{"formula": "β-Si3N4", "case": "H–vacancy defect pair (H_i–v_Si), charge -3, Cs symmetry, local vibrational mode: the highest of 2 found about its light atoms, mainly a stretch of N-H", "xc": "PBEsol at r2SCAN's lattice", "harmonic vibrational frequency [cm⁻¹]": 3084}
{"formula": "diamond cubic Si", "sg": "Fd-3m, No. 227", "case": "In–Ge defect pair (InSi–GeSi), charge -1, atom: Si with 3 Si at 2.33 Å and 1 In at 2.51 Å, 2.5 Å from the defect", "xc": "HSE06 ΔSCF on r2SCAN geometries", "remark": "such values missed their lab check; one k-point can split like atoms by about 0.3 eV; the frozen core may make Si's shifts 10 to 20% too large", "Si 2p binding energy shift with respect to the pristine bulk [eV]": -0.85}